First-principles data

- gaseous Sn(NMe2)2⁺, doublet, cation of: bis(dimethylamido)tin: ωB97X-D3(BJ) shortest central atom–ligand distance d(Sn–N) 1.980 Å, longest center-to-ligand Sn–N distance 2.277 Å, angle N-Sn-N 92 °
- gas-phase reaction SiMe3(OMe) + HF → SiMe3F + MeOH: PBE0-D3(BJ) absolute value of the TS imaginary frequency 338 1/cm, interatomic distance between fluorine and hydrogen in the transition state, for the bond that breaks 1.346 Å, interatomic distance between silicon and oxygen in the transition state, for the bond that breaks 1.869 Å, forming O-H bond length in the transition state 1.049 Å, forming Si-F bond length in the transition state 2.007 Å
- pristine Ru(0001), C atom (bonded to 2 H and 2 C) of intact adsorbed EtCOOH, at a coverage of 0.99/nm²: r2SCAN ΔSCF on r2SCAN+rVV10 geometries (remark: its lab check passed, but had no case like this; the hole is probably overscreened in this small cell; a charge-transfer final state, so the main line may lie higher) C 1s core-level binding energy (CLBE, Fermi-level reference, aligned to one measured peak) 285.90 eV
- solid Co(C5Me5)2, molecular crystal, space group Cmce, 2 formula units per primitive cell: r2SCAN+rVV10//rev-vdW-DF2 (remark: the same calculation in rev-vdW-DF2 missed its lab check on differences between like compounds; melting and decomposition are ignored; the crystal has an imaginary mode; a very soft mode may overstate the entropy and pressure) log10(p_vap/Pa) at 25 °C -4.3, log10(p_vap/Pa) at 100 °C -0.2, log10(p_vap/Pa) at 150 °C 1.7, log10(p_vap/Pa) at 200 °C 3.2, sublimation temperature at 1 Torr vapor pressure 435 K
- polar o-ZrO2 with 6.25% of the cations replaced by In and 1.56% of the O sites left vacant as compensation, stress-free, one Zr30In2O63 SQS, monodomain, 1 = long axis, 3 = polarization direction with fluorite as the nonpolar reference: GGA-PBEsol (remark: not checked against measurements) stiffness tensor element c44 76 GPa, stiffness tensor element c55 75 GPa, stiffness tensor element c66 106 GPa
- bare Mo(110) surface, reaction MoO2Cl2 → MoOCl2* + O* at a full inhibitor layer of trichloro(propyl)silane (bound by Si(nPr)Cl3 → SiC3H7* + 3 Cl*; 2.0 per nm²), lateral cell area: 1.54 nm²: optB88-vdW//r2SCAN+rVV10 (remark: not checked against measurements; its electronic state is in doubt; the inhibitors move aside, over an unknown barrier) apparent activation energy relative to the separated reactants -1.23 eV, change in transition-state energy on inhibition, inhibited minus uninhibited, most favourable site on each surface 3.40 eV
- loss of one H atom from adsorbed AlHCl to the Co(0001) surface, leaving AlCl* and H*: r2SCAN+rVV10//rev-vdW-DF2 (remark: the same calculation in rev-vdW-DF2 missed its lab check; the saddle is mainly another motion than the bond's breaking) forward barrier Ea,fwd, referenced to the adsorbed reactant 0.21 eV
- C on the Si site at the (101) twin boundary in MnP-type NiSi, 1.98 solute atoms/nm²: PBEsol + Landauer transport (remark: the same calculation in r2SCAN missed its lab check on pure metals' clean boundaries; a lower structure may exist; may not be converged) excess specific resistance relative to the clean boundary 0.66 fΩ m², AR 2.27 fΩ m², mean electron reflectance 58.9 %, conductance per area from the Landauer formula 0.2598 ×10¹⁵ S/m²